crystal	space group	system	functional	result
IrCuAl6	P4/mmm	substitutional Mn impurity at the Cu site, 1-in-4 replacement	DFT-PBEsol	substitutional energy -0.45 eV
Ti2TaGe(110) slab	P4/mmm	7.0 Å thin film	HSE12+SOC	work function 4.61 eV
AuAl(101) slab	I4/mcm	10.5 Å thin film	r2SCAN+SOC	work function 4.22 eV
KNa2Ag3P2	R-3m	neutral K vacancy, pure-element reservoirs, 32-atom supercell	DFT-PBEsol	E_form 1.87 eV
LaRhNiSnAs(100) slab	P4/nmm	8.6 Å thin film	HSEsol	work function 4.13 eV
NdIrSi3(100) slab	I4mm	4.2 Å thin film	DFT-PBEsol	electronic density of states near the Fermi level (within about 0.2 eV) 1.252 states/eV per atom; spin polarisation near the Fermi level 58.98 %; largest local magnetic moment (spin contribution) 3.281 μB
CsScGeBr6	P312	-	hybrid DFT (HSE06)	calculated Eg (direct) 3.910 eV
MoIr5(010) slab	C2/m	7.7 Å thin film	DFT-PBEsol	electronic density of states near the Fermi level (within about 0.2 eV) 1.092 states/eV per atom
NbAu(110) slab	P4/mmm	12.0 Å thin film	rev-vdW-DF2	electronic density of states near the Fermi level (within about 0.2 eV) 0.992 states/eV per atom
caesium tetrachloroaluminate (CsAlCl4)	Pnma	neutral Cl vacancy (site 1 of 3), 24 atoms per supercell	DFT-PBEsol	total magnetic moment per cell 1 μB; largest local magnetic moment (spin contribution) 0.219 μB
Co3Pd	Pm-3m	-	DFT-PBEsol	formation energy 0.08 eV atom⁻¹
Sn5Ge9	Cm	neutral Ge-on-Sn antisite (site 5 of 5), 42-atom cell, Ge-rich	DFT (r2SCAN)	E_form 0.12 eV